compound  space group  functional  remark  highest phonon wavenumber at q = 0 (without LO–TO splitting) [1/cm]
BaSr3Zn2  P4mm  HSE06 hybrid DFT  without LO-TO splitting  109